Crystal, System, Theory, Remark, Result
"aqueous conversion of [RuF2(OH)3(H2O)]⁻ (octahedral, triplet) to [RuF2(OH)3]⁻ (trigonal bipyramidal, singlet)", balanced with H2O(l), PBE0-D3(BJ)/SMD//B3LYP-D4 with no outer waters, not checked against measurements, standard-state Gibbs free energy change (25 °C) 21.6 kJ mol⁻¹
alpha-Al₂O₃, "antimony on the aluminum site, charge -3, spin 1/2, about C1 symmetry, nucleus: Sb with 3 O at 2.12 to 2.34 Å, part of the defect and with the most spin", DD-PBE0 on HSE06 geometries, this charge is never the stable one, ¹²¹Sb NQCC 1271 MHz; spin-up minus spin-down electron count in the atom's Voronoi cell 0.417 electrons
surface decomposition of CH₂NH* to CH₂N* + H* on the Si termination of NiSi₂(111), -, harmonic transition-state theory on r2SCAN+rVV10//rev-vdW-DF2, the same calculation in rev-vdW-DF2 missed its lab check on barriers, log10 k_f(200 °C) in s⁻¹ 2.7; log10 k_f(300 °C) in s⁻¹ 4.5; log10 k_f(400 °C) in s⁻¹ 5.7; log10 of the reverse reaction rate per site in s⁻¹ at unit coverages and 300 °C 4.3; log10 of the probability of reaction per surface impingement from the gas at 300 °C -0.2
gaseous Re(O)Me⁻, "quartet, anion of: methyloxorhenium", ωB97X-D3(BJ), a ground state's spin is unsure, net atomic charge of rhenium in the Hirshfeld scheme -0.20 e; net atomic charge of oxygen in the Hirshfeld scheme -0.49 e; total Hirshfeld charge of the methyl group -0.32 e; Hirshfeld spin density on Re 2.73; Hirshfeld spin density on O 0.17; Hirshfeld spin population of the methyl group 0.10